| compound | symmetry | case | functional | E_surf [J/m2] |
|---|---|---|---|---|
| α-Pa(110) surface | - | outermost layer Pa, subsurface Pa | DFT (r2SCAN) | 1.46 |
| NiCu₃(110) surface | Pm-3m, #221 | outermost layer a half-occupied layer of NiCu, subsurface 2 Cu | DFT (r2SCAN) | 2.03 |
| MgZrPt2 | Fm-3m | (100) surface, ending in half a plane of Pt over MgZr | DFT (r2SCAN) | 1.85 |
| BaCu₂O₂(100) surface | I4₁/amd, #141 | outermost layer a half-occupied layer of Cu, subsurface BaCuO₂ | DFT (r2SCAN) | 0.66 |
| ScSn₃(001) surface | Cmcm, #63 | outermost layer ScSn₃, subsurface ScSn₃ | DFT (r2SCAN) | 0.77 |
| Rh₆Zn₅Si(001) surface | Immm, #71 | outermost layer Zn, subsurface Rh₂Zn | DFT (r2SCAN) | 1.83 |
| Dy₂O₂(SO₄) | C2/c, #15 | (001) slab, outermost layer Dy, subsurface O | DFT (r2SCAN) | 1.05 |
| Cs₃AlO₃(010) surface | P2₁/c, #14 | outermost layer Cs, subsurface Cs and O | DFT (r2SCAN) | 0.16 |